DFT results

amorphous phase of In-Ga-Zn-O with 10:1:1 cation stoichiometry, O atom (bonded to 3 In and 1 Ga; 2.88 Å from the defect) at an O vacancy (charge 0; the missing O was bonded to 3 In and 1 Ga; nearest metals Ga at 1.5 Å, In at 2.2 Å, In at 2.2 Å, In at 2.8 Å and In at 3.6 Å)
functional: LAK on r2SCAN geometries
remark: such values missed their lab check; a learned potential made the glass; the structure isn't a minimum in HSE06; includes a lasting rearrangement of the glass
quadrupole coupling C_Q of ¹⁷O: -2.22 MHz

gallium zinc oxide (amorphous, 1 Ga per 2 Zn), O atom (bonded to 1 Ga and 2 Zn; 1.72 Å from the defect) at interstitial H (charge -1; as a hydroxyl; nearest metals Ga at 2.4 Å, Ga at 2.5 Å, Zn at 2.8 Å, Ga at 2.8 Å and Zn at 3.3 Å)
functional: HSE06 on r2SCAN geometries
remark: such values missed their lab check; a learned potential made the glass; it may ionize in a larger cell; metals trap two of the electrons, and in HSE06 such forms are almost never as stable as charge +1; includes a lasting rearrangement of the glass; the sign means little, as η is near 1
quadrupole coupling C_Q of ¹⁷O: -2.89 MHz

indium zinc oxide (amorphous, 2 In per 1 Zn), O atom (neighbours In at 2.07 Å (which has 5 O), In at 2.21 Å (5 O), In at 2.26 Å (6 O), In at 2.28 Å (6 O); 2.63 Å from the defect) at interstitial H (charge -1; as H on metal; nearest metals In at 1.8 Å, In at 1.9 Å, Zn at 2.9 Å, In at 3.0 Å and In at 3.2 Å)
functional: HSE06 on r2SCAN geometries
remark: such values missed their lab check; a learned potential made the glass; usually not the lowest form at this charge
quadrupole coupling C_Q of ¹⁷O: 3.63 MHz
field-gradient asymmetry η: 0.58

amorphous phase of In-Ga-Zn-O with 1:2:1 cation stoichiometry, O atom (bonded to 1 In, 1 Ga and 1 Zn; 3.91 Å from the defect) at interstitial H (charge -1; as H on metal; nearest metals In at 1.7 Å, Ga at 1.8 Å, Ga at 2.5 Å, Zn at 3.1 Å and Ga at 3.4 Å)
functional: LAK on r2SCAN geometries
remark: such values missed their lab check; a learned potential made the glass; usually not the lowest form at this charge; includes a lasting rearrangement of the glass
quadrupole coupling C_Q of ¹⁷O: 5.60 MHz

amorphous Ga-Zn oxide (Ga:Zn = 2:1), O atom (bonded to 3 Ga; 2.68 Å from the defect) at an O vacancy with one H 2.6 Å away (charge -1; as H on metal; the missing O was bonded to 3 Ga; the metals nearest to the vacant site are Ga at 1.4 Å, Ga at 1.6 Å, Ga at 2.2 Å, Ga at 3.4 Å and Zn at 3.4 Å)
functional: HSE06 on r2SCAN geometries
remark: such values missed their lab check; a learned potential made the glass; metals trap two of the electrons
quadrupole coupling C_Q of ¹⁷O: 6.02 MHz

amorphous In-Ga oxide (In:Ga = 2:1), O atom (bonded to 2 In and 2 Ga; 4.00 Å from the defect) at interstitial H (charge -1; as H on metal; nearest metals Ga at 1.5 Å, In at 2.5 Å, Ga at 2.6 Å, Ga at 3.1 Å and In at 3.4 Å)
functional: r²SCAN
remark: such values missed their lab check; a learned potential made the glass; usually not the lowest form at this charge; includes a lasting rearrangement of the glass
quadrupole coupling C_Q of ¹⁷O: 3.41 MHz
field-gradient asymmetry η: 0.46

amorphous In-Ga-Zn oxide (In:Ga:Zn = 2:3:1), O atom (bonded to 2 In and 1 Ga; 3.28 Å from the defect) at interstitial H (charge -1; as a hydroxyl; nearest metals Ga at 2.3 Å, Ga at 2.3 Å, Ga at 2.7 Å, In at 2.8 Å and In at 2.9 Å)
functional: LAK on r2SCAN geometries
remark: such values missed their lab check; a learned potential made the glass; metals trap two of the electrons, and in HSE06 such forms are almost never as stable as charge +1
quadrupole coupling C_Q of ¹⁷O: 5.03 MHz

indium zinc oxide (amorphous, 1 In per 2 Zn), O atom (bonded to 3 In and 1 Zn; 3.85 Å from the defect) at an O vacancy holding two H (charge +2; as one H on metal and a hydroxyl; the missing O was bonded to 1 In and 3 Zn; nearest metals Zn at 1.7 Å, In at 1.9 Å, Zn at 2.2 Å, Zn at 2.7 Å and In at 3.3 Å)
functional: r²SCAN
remark: such values missed their lab check; a learned potential made the glass
quadrupole coupling C_Q of ¹⁷O: 1.36 MHz
field-gradient asymmetry η: 0.88

amorphous In-Ga-Zn oxide (In:Ga:Zn = 2:1:2), O atom (neighbours Ga at 1.84 Å (which has 4 O), Zn at 1.87 Å (3 O), Zn at 1.91 Å (4 O); 3.33 Å from the defect) at an O vacancy (charge 0; the missing O was bonded to 2 In and 1 Zn; nearest metals In at 1.9 Å, Zn at 2.3 Å, Zn at 2.6 Å, In at 2.7 Å and Zn at 3.2 Å)
functional: HSE06 on r2SCAN geometries
remark: such values missed their lab check; a learned potential made the glass; it may ionize in a larger cell
quadrupole coupling C_Q of ¹⁷O: 4.82 MHz
field-gradient asymmetry η: 0.47

indium zinc oxide (amorphous, 5 In per 1 Zn), O atom (bonded to 2 In and 1 Zn; 3.27 Å from the defect) at two interstitial H from a split H2 (charge 0; as one H on metal and a hydroxyl; the metals nearest to either H are In at 1.8 Å, Zn at 2.3 Å, Zn at 2.4 Å, In at 2.8 Å and In at 2.8 Å)
functional: r²SCAN
remark: such values missed their lab check; a learned potential made the glass
quadrupole coupling C_Q of ¹⁷O: 3.61 MHz
field-gradient asymmetry η: 0.11

amorphous phase of In-Ga-Zn-O with 4:1:1 cation stoichiometry, O atom (bonded to 3 In; 3.16 Å from the defect) at an O vacancy (charge 0; the missing O was bonded to 4 In; nearest metals In at 1.9 Å, In at 2.2 Å, In at 2.3 Å, In at 2.7 Å and In at 3.9 Å)
functional: LAK on r2SCAN geometries
remark: such values missed their lab check; a learned potential made the glass
quadrupole coupling C_Q of ¹⁷O: 4.76 MHz

amorphous In-Ga oxide (In:Ga = 1:5), O atom (bonded to 3 Ga; 2.96 Å from the defect) at an O vacancy holding one H (charge -1; as H on metal; the missing O was bonded to 1 In and 2 Ga; nearest metals Ga at 1.6 Å, In at 1.7 Å, Ga at 2.2 Å, Ga at 3.3 Å and In at 3.4 Å)
functional: LAK on r2SCAN geometries
remark: such values missed their lab check; a learned potential made the glass; metals trap two of the electrons, and in HSE06 such forms are almost never as stable as charge +1; includes a lasting rearrangement of the glass
quadrupole coupling C_Q of ¹⁷O: 5.06 MHz

indium gallium oxide (amorphous, 1 In per 2 Ga), O atom (bonded to 1 In and 3 Ga; 3.75 Å from the defect) at an O vacancy holding one H (charge +1; as H on metal; the missing O was bonded to 1 In and 2 Ga; nearest metals Ga at 1.9 Å, In at 2.3 Å, Ga at 2.5 Å, Ga at 2.8 Å and Ga at 3.5 Å)
functional: HSE06 on r2SCAN geometries
remark: such values missed their lab check; a learned potential made the glass
quadrupole coupling C_Q of ¹⁷O: 1.37 MHz

amorphous phase of In-Ga-Zn-O with 3:1:1 cation stoichiometry, O atom (bonded to 3 In and 1 Zn; 3.02 Å from the defect) at an O vacancy holding one H (charge +1; as H on metal; the missing O was bonded to 2 In and 1 Ga; nearest metals Ga at 1.8 Å, In at 2.1 Å, In at 2.6 Å, In at 3.2 Å and In at 3.7 Å)
functional: HSE06 on r2SCAN geometries
remark: such values missed their lab check; a learned potential made the glass
quadrupole coupling C_Q of ¹⁷O: -4.08 MHz

amorphous phase of In-Ga-Zn-O with 1:1:4 cation stoichiometry, O atom (bonded to 1 Ga and 2 Zn at 1.81 to 1.91 Å), pristine, quenched model 6
functional: r²SCAN
remark: such values missed their lab check; a learned potential made the glass
quadrupole coupling C_Q of ¹⁷O: 4.84 MHz
field-gradient asymmetry η: 0.73

indium gallium oxide (amorphous, 3 In per 1 Ga), O atom (bonded to 2 In and 1 Ga at 1.85 to 2.11 Å), pristine, quenched model 8
functional: r²SCAN
remark: such values missed their lab check; a learned potential made the glass
quadrupole coupling C_Q of ¹⁷O: 5.75 MHz
field-gradient asymmetry η: 0.23